Within DFT-r2SCAN, Nb$_2$Si (space group Pnma) is found to have a magnetization M of 0.00 Bohr magnetons per atom.
Within r2SCAN+rVV10, Y$_3$SbO$_7$ (space group P2$_1$/c) is found to have a magnetization M of 0.00 Bohr magnetons per atom.